DFT results

## trigonal hafnium zirconium titanium selenide (HfZrTiSe6) (#149), isolated sheet, 2-layer slab
DFT-LDA results
remark: doubtful
N(E) within ~0.2 eV of EF: 0.143 states/eV per atom

## cubic Co (#225), (111) slab, 6.1 Å slab
DFT-LDA results
N(E) within ~0.2 eV of EF: 1.381 states/eV per atom
DOS spin polarization near EF: -77.14 %
maximum local spin moment: 1.704 μ_B

## CoFe (P-6m2)
GGA-PBEsol results
N(E) within ~0.2 eV of EF: 1.557 states/eV per atom
average Fermi velocity: 2.236 10⁵ m/s
DOS spin polarization near EF: -57.60 %
maximum local spin moment: 2.366 μ_B
experimental value: CoFe (ordered CsCl type, Pm-3m): ordered moment 3.05 μB (for Fe, approximate)

## orthorhombic CoGePtSi (#31), (100) slab, 3.5 Å slab
GGA-PBE results
N(E) within ~0.2 eV of EF: 0.624 states/eV per atom